DFT results

Calculations on the aqueous cleavage of the Si-O bond of SiF-O at a corner of the cage Si4O6, whose other corners bear H (a cluster model of SiO2) by water (associative route in pure H₂O, 3 explicit waters in addition to the reactants) with ωB97M-V/C-PCM//B3LYP-D4 (remark: this method missed its lab check) yield a complexation free energy at 25 °C (reactant complex minus separated reactants) of 22.8 kJ/mol, a relative Gibbs energy of TS1 (Si-O formation, 25 °C, separated reactants taken as zero) of 31.8 kJ/mol, a relative Gibbs energy of intermediate 1 (adduct, 25 °C, separated reactants = 0) of 20.3 kJ/mol, a free energy of the hydrogen-transfer transition state TS2 with respect to the isolated reactants at 25 °C of 32.6 kJ/mol, a relative Gibbs energy of the adduct INT2 (25 °C, separated reactants as zero) of 35.3 kJ/mol and a Gibbs free energy of the product complex relative to the separated reactants at 25 °C of -62.9 kJ/mol.